DFT results

HSE06 predicts that Sc$_3$Zr (space group P4/mmm, No. 123) has a density of states within about 0.2 eV of the Fermi energy of 0.938 states/eV per atom and an average v$_F$ of 3.567 10⁵ m/s.

r2SCAN+D3(BJ) gives NbSnS$_2$Se$_2$ (space group P-3m1, No. 164) (+1.2% biaxial strain in the (0001) plane) a density of states within about 0.2 eV of the Fermi energy of 0.376 states/eV per atom, a strain energy per atom of 3.227 meV/atom and an average in-plane stress (σ$_{xx}$ + σ$_{yy}$)/2 (tensile > 0) of 1.893 GPa.

PBEsol predicts that ScNiC$_2$ (space group Amm2, No. 38) (on the lattice of LaNiC2) has a density of states within about 0.2 eV of the Fermi energy of 0.408 states/eV per atom and an average v$_F$ of 3.070 10⁵ m/s.

SOGGA gives InP (space group I4/m, No. 87) (at 0.5 GPa) a density of states within about 0.2 eV of the Fermi energy of 0.380 states/eV per atom.

PBEsol+SOC gives CrMn2Ni (space group P4/mmm) (+1.5% uniaxial strain along [100]) (remark: doubtful) a density of states within about 0.2 eV of the Fermi energy of 0.907 states/eV per atom, a highest spin magnetic moment among all atomic sites of 3.170 μB and a largest single-atom μ$_{orb}$ (magnitude) of 0.052 μB.

r2SCAN+SOC predicts that Ag$_5$Cu (space group P4/mmm, No. 123) has a density of states within about 0.2 eV of the Fermi energy of 0.265 states/eV per atom.

r2SCAN+rVV10 predicts that TiNi (space group Pnma, No. 62) (remark: doubtful: the average over energy may be far from the value at the Fermi level itself, and can even change the other way) has a density of states within about 0.2 eV of the Fermi energy of 0.752 states/eV per atom.

WC gives L12 Ag$_3$In (+1% uniaxial strain along [111], other dimensions held) a density of states within about 0.2 eV of the Fermi energy of 0.301 states/eV per atom and an average v$_F$ of 12.15 10⁵ m/s.

sX-LDA predicts that B1 NbC has a density of states within about 0.2 eV of the Fermi energy of 0.304 states/eV per atom and an average v$_F$ of 9.716 10⁵ m/s.

HSEsol predicts that Ca$_2$MgPd$_2$ (space group Immm, No. 71) has a density of states within about 0.2 eV of the Fermi energy of 0.345 states/eV per atom.

vdW-DF2 predicts that RhAl2In (space group I-4m2) has a density of states within about 0.2 eV of the Fermi energy of 0.692 states/eV per atom and an average v$_F$ of 4.455 10⁵ m/s.

AM05 gives WC-type RuB (+2% biaxial strain in the (10-10) plane) a density of states within about 0.2 eV of the Fermi energy of 0.273 states/eV per atom, an average v$_F$ of 6.618 10⁵ m/s, a strain energy per atom of 16.74 meV/atom and an average in-plane stress (σ$_{xx}$ + σ$_{yy}$)/2 (tensile > 0) of 13.42 GPa.